Task: estimate the PBEsol ΔSCF on HSE06 geometries result for a Si atom (bonded to 4 O at 1.61 to 1.62 Å; 4.2 Å from the defect's centre; 5.1 Å into the amorphous SiO2 from the interface at the C face (000-1) of 4H-SiC) at interstitial H (charge +1; 3.8 Å into the amorphous SiO2 from the interface at the Si face (0001) of 4H-SiC) in a stack of SiO2/4H-SiC structure with polar interfaces (remark: atoms' shifts narrowly missed their lab check; one small model of the interface; a bond of the stack has broken; the frozen core made Si's shifts 12% too large in test molecules; includes this model's interface dipole).
Answer: core-level Si 2p binding-energy shift (relative to the mean line inside the 4H-SiC without the defect) 3.01 eV, initial-state part of the Si 2p shift (relative to the mean line inside the 4H-SiC without the defect) 1.44 eV and final-state (screening) part of the Si 2p shift (relative to the mean line inside the 4H-SiC without the defect) 1.57 eV

Task: estimate the r2SCAN+rVV10 result for the band of the bend of SiH bonded to three Si (4 modes per cell) at the reacting site before the step Si-H* + HfI4 → Si-HfI3* + HI on Si(100)-(2×1), with one H on each dimer atom (1.2 nm² cell).
Answer: harmonic wavenumber of the band's lowest mode 613 cm-1 and harmonic wavenumber of the band's highest mode 621 cm-1

Q: What does DFT (r2SCAN) give for diffusion of the pair of substitutional Cu and a vacancy on Ti sites along the Σ5 (310)[001] symmetric tilt grain boundary in rock-salt TiN (remark: not checked against measurements)?
A: The segregation energy from the same defect in bulk TiN (negative if bound) is -1.55 eV.

Task: estimate the hybrid DFT (HSE06) result for N in an interstitial position in Ga1 In1 O4 Zn1 (P2/m) (ordered cation arrangement, most stable geometry at each charge q) (remark: the supercell may bias an open shell's anisotropy; not checked against measurements).
Answer: lowest principal value of the elastic dipole (positive if it expands the crystal) (charge 0) 8.2 eV, middle principal value of the elastic dipole (positive if it expands the crystal) (charge 0) 8.7 eV and highest principal value of the elastic dipole (positive if it expands the crystal) (charge 0) 20.1 eV